Simulation summary

Within r2SCAN+rVV10, BaFe₂Se₃ (Pm, no. 6) is found to have a single-axis rms displacement u_rms (Ba, 0 K) of 0.048 Å, a single-axis rms displacement u_rms (Fe, 0 K) of 0.046 Å and a single-axis rms displacement u_rms (Se, 0 K) of 0.048 Å.

Ba₂Si (Fm3̄m, no. 225) was studied in r2SCAN meta-GGA, where its single-axis rms displacement u_rms (Ba, 0 K) equals 0.046 Å and its single-axis rms displacement u_rms (Si, 0 K) equals 0.063 Å.

Ba₂F₂S₃V (Pnma, no. 62) was studied in r2SCAN meta-GGA, where its single-axis rms displacement u_rms (Ba, 0 K) equals 0.039 Å, its single-axis rms displacement u_rms (V, 0 K) equals 0.046 Å, its single-axis rms displacement u_rms (S, 0 K) equals 0.058 Å and its single-axis rms displacement u_rms (F, 0 K) equals 0.066 Å.

NaCl-type GdP was studied in r2SCAN meta-GGA, where its single-axis rms displacement u_rms (Gd, 0 K) equals 0.033 Å and its single-axis rms displacement u_rms (P, 0 K) equals 0.048 Å.

Within r2SCAN+U, CrMnO₆Sc₂ (P2₁/c, no. 14) is found to have a single-axis rms displacement u_rms (Mn, 0 K) of 0.038 Å, a single-axis rms displacement u_rms (Sc, 0 K) of 0.041 Å, a single-axis rms displacement u_rms (Cr, 0 K) of 0.035 Å and a single-axis rms displacement u_rms (O, 0 K) of 0.053 Å.

Within r2SCAN+U, CoLa₂O₆Zn (R3̄, no. 148) is found to have a single-axis rms displacement u_rms (La, 0 K) of 0.034 Å, a single-axis rms displacement u_rms (Zn, 0 K) of 0.038 Å, a single-axis rms displacement u_rms (Co, 0 K) of 0.033 Å and a single-axis rms displacement u_rms (O, 0 K) of 0.060 Å.

Within r2SCAN meta-GGA, LuN (Fm-3m) is found to have a single-axis rms displacement u_rms (Lu, 0 K) of 0.028 Å and a single-axis rms displacement u_rms (N, 0 K) of 0.053 Å.

NiIn2S4 (Imma) was studied in r2SCAN meta-GGA, where its single-axis rms displacement u_rms (Ni, 0 K) equals 0.046 Å, its single-axis rms displacement u_rms (In, 0 K) equals 0.039 Å and its single-axis rms displacement u_rms (S, 0 K) equals 0.050 Å.

Within r2SCAN+U, CaNi₃O₁₄P₄ (P2₁/c, no. 14) is found to have a single-axis rms displacement u_rms (Ca, 0 K) of 0.053 Å, a single-axis rms displacement u_rms (Ni, 0 K) of 0.040 Å, a single-axis rms displacement u_rms (P, 0 K) of 0.039 Å and a single-axis rms displacement u_rms (O, 0 K) of 0.056 Å.

Bi₄MgO₉ (P2/c, no. 13) was studied in r2SCAN meta-GGA, where its single-axis rms displacement u_rms (Bi, 0 K) equals 0.030 Å, its single-axis rms displacement u_rms (Mg, 0 K) equals 0.062 Å and its single-axis rms displacement u_rms (O, 0 K) equals 0.062 Å.

LuNiO₃ perovskite (P2₁/c, no. 14) was studied in r2SCAN+U, where its single-axis rms displacement u_rms (Lu, 0 K) equals 0.030 Å, its single-axis rms displacement u_rms (Ni, 0 K) equals 0.034 Å and its single-axis rms displacement u_rms (O, 0 K) equals 0.053 Å.

Within r2SCAN meta-GGA, CsIO₃ (Pmn2₁, no. 31) is found to have a single-axis rms displacement u_rms (Cs, 0 K) of 0.047 Å, a single-axis rms displacement u_rms (I, 0 K) of 0.039 Å and a single-axis rms displacement u_rms (O, 0 K) of 0.074 Å.

Within r2SCAN+rVV10, KPrS₄Si (P2₁, no. 4) is found to have a single-axis rms displacement u_rms (K, 0 K) of 0.069 Å, a single-axis rms displacement u_rms (Pr, 0 K) of 0.039 Å, a single-axis rms displacement u_rms (Si, 0 K) of 0.050 Å and a single-axis rms displacement u_rms (S, 0 K) of 0.056 Å.

Within r2SCAN+rVV10, Sb₄Se₃ (R3̄m, no. 166) is found to have a single-axis rms displacement u_rms (Sb, 0 K) of 0.045 Å and a single-axis rms displacement u_rms (Se, 0 K) of 0.047 Å.

Within r2SCAN meta-GGA, CaCu₃Ga₂O₁₂Sb₂ (Pn3̄, no. 201) is found to have a single-axis rms displacement u_rms (Ca, 0 K) of 0.050 Å, a single-axis rms displacement u_rms (Cu, 0 K) of 0.038 Å, a single-axis rms displacement u_rms (Ga, 0 K) of 0.035 Å, a single-axis rms displacement u_rms (Sb, 0 K) of 0.027 Å and a single-axis rms displacement u_rms (O, 0 K) of 0.053 Å.

NiAs-type AlP was studied in r2SCAN meta-GGA, where its single-axis rms displacement u_rms (Al, 0 K) equals 0.055 Å and its single-axis rms displacement u_rms (P, 0 K) equals 0.048 Å.